Computed values

TaPt₂Al₂Ge (I4/mmm)
functional: HSE06
lowest optical phonon at the zone centre (negative if imaginary): -62.78 cm⁻¹

Au₂Cu₃NiIn₂ (Amm2)
functional: HSE06
volume: 15.5 Å³/atom

NiCuAl2 (Cmme)
functional: r2SCAN
density: 5.877 g/cm³
mean distance to the nearest neighbour: 2.503 Å
lattice constant a: 5.206 Å
lattice constant b: 7.517 Å
lattice constant c: 5.088 Å
mean distance from the Ni site to its 14 nearest neighbours: 2.722 Å

AlB₄N₅ (I4̄), +3% [001] uniaxial strain, lateral dimensions fixed
functional: HSE06
calculated band gap: 5.09 eV